Compound; System; Theory; Remark; Bond dissociation energy D_0 [eV]
gas-phase dissociation AlCl3(NHMe2) → AlCl2(NHMe2) + Cl; -; ωB97M-V//ωB97X-D3(BJ); not checked against measurements; 5.51
the gas-phase dissociation ZnMe2(NHMe2) → ZnMe(NHMe2) + CH3; -; ωB97M-V//ωB97X-D3(BJ); not checked against measurements; 3.20
gas-phase dissociation TiCpCl → TiCp + Cl; -; CCSD(T)//ωB97X-D3(BJ); "not checked against measurements; a ground state's spin is unsure"; 5.51
gas-phase dissociation GaBr3(OMe2) → GaBr2(OMe2) + Br; -; PBE0-D3(BJ)//ωB97X-D3(BJ); not checked against measurements; 3.72
gas-phase dissociation Hf(NMe2)3(OMe) → Hf(NMe2)3 + OCH3; -; ωB97M-V//ωB97X-D3(BJ); not checked against measurements; 5.30
gas-phase TeO2Cl fragmenting into TeO2 and atomic chlorine; -; B2GP-PLYP-D3(BJ)//ωB97X-D3(BJ); not checked against measurements; 0.86
gas-phase dissociation IrCp2 → IrCp + Cp; -; B2GP-PLYP-D3(BJ)//ωB97X-D3(BJ); not checked against measurements; 4.88
gas-phase MoOF4 fragmenting into MoOF3 and atomic fluorine; -; CCSD(T)//ωB97X-D3(BJ); "not checked against measurements; some of this molecule's thresholds have a large triples correction"; 4.41
gas-phase RuF2Cl fragmenting into RuF2 and atomic chlorine; -; PBE0-D3(BJ)//ωB97X-D3(BJ); not checked against measurements; 2.52
gas-phase dissociation Y(EtCp)2 → Y(EtCp) + EtCp; -; B2GP-PLYP-D3(BJ)//ωB97X-D3(BJ); "not checked against measurements; a ground state's spin is unsure"; 4.23
gas-phase TiClBr2 fragmenting into TiClBr and atomic bromine; -; ωB97M-V//ωB97X-D3(BJ); not checked against measurements; 3.59
gas-phase SiHClBrI fragmenting into SiHBrI and atomic chlorine; -; B2GP-PLYP-D3(BJ)//ωB97X-D3(BJ); not checked against measurements; 4.46
the gas-phase dissociation SiClBr3 → SiBr3 + Cl; -; ωB97M-V//ωB97X-D3(BJ); not checked against measurements; 4.56
gas-phase dissociation SbMe2(iPr) → SbMe2 + iPr; -; CCSD(T)//ωB97X-D3(BJ); not checked against measurements; 2.28
gas-phase BCl2(O2CH) fragmenting into BCl(O2CH) and atomic chlorine; -; r2SCAN-D4//ωB97X-D3(BJ); not checked against measurements; 4.28
gas-phase AlCl(SH) fragmenting into Al(SH) and atomic chlorine; -; r2SCAN-D4//ωB97X-D3(BJ); not checked against measurements; 3.64
gas-phase dissociation IrCp(SMe2) → IrCp + Me2S; -; B2GP-PLYP-D3(BJ)//ωB97X-D3(BJ); "not checked against measurements; a ground state's spin is unsure"; 2.46
gas-phase SeOBr fragmenting into SeO and atomic bromine; -; ωB97M-V//ωB97X-D3(BJ); not checked against measurements; 1.70
gas-phase dissociation HfCl3(OtBu) → HfCl3 + OtBu; -; ωB97M-V//ωB97X-D3(BJ); not checked against measurements; 5.53
bond scission in a free TaCl5(CO) molecule to form TaCl5 and CO; -; r2SCAN-D4//ωB97X-D3(BJ); not checked against measurements; 0.46
bond scission in a free P(CF3)3 molecule to form P(CF3)2 and CF3; -; ωB97M-V//ωB97X-D3(BJ); not checked against measurements; 3.05
gas-phase dissociation GeH2(NMe2)2 → GeH2(NMe2) + NMe2; -; B2GP-PLYP-D3(BJ)//ωB97X-D3(BJ); not checked against measurements; 3.03
gas-phase CoO2 fragmenting into CoO and atomic oxygen; -; B2GP-PLYP-D3(BJ)//ωB97X-D3(BJ); "not checked against measurements; a ground state's spin is unsure; spin-contaminated"; 3.96
bond scission in a free Fe(PF3)3 molecule to form Fe(PF3)2 and PF3; -; r2SCAN-D4//ωB97X-D3(BJ); not checked against measurements; 1.84
bond scission in a free SnCl4(OH2) molecule to form SnCl4 and H2O; -; PBE0-D3(BJ)//ωB97X-D3(BJ); not checked against measurements; 0.25
gas-phase WCl4Br fragmenting into WCl3Br and atomic chlorine; -; B2GP-PLYP-D3(BJ)//ωB97X-D3(BJ); not checked against measurements; 2.87
gas-phase CClI fragmenting into CCl and atomic iodine; -; r2SCAN-D4//ωB97X-D3(BJ); not checked against measurements; 2.02
the gas-phase dissociation ZnCl(OH) → Zn(OH) + Cl; -; r2SCAN-D4//ωB97X-D3(BJ); not checked against measurements; 4.45
gas-phase dissociation tBuOH → (CH3)2COH + CH3; parent molecule: tert-butanol; PBE0-D3(BJ)//ωB97X-D3(BJ); not checked against measurements; 3.42
gas-phase dissociation Rh(EtCp)(CO)2 → Rh(CO)2 + EtCp; -; PBE0-D3(BJ)//ωB97X-D3(BJ); not checked against measurements; 3.68
the gas-phase dissociation MnI(CO)3 → MnI(CO)2 + CO; -; r2SCAN-D4//ωB97X-D3(BJ); "not checked against measurements; a ground state's spin is unsure"; 1.64
gas-phase dissociation SiEt2Cl → SiEt2 + Cl; -; PBE0-D3(BJ)//ωB97X-D3(BJ); not checked against measurements; 3.99